Ir5In (P-62m) / DFT-r2SCAN / bulk resistivity at room temperature 32 uOhm cm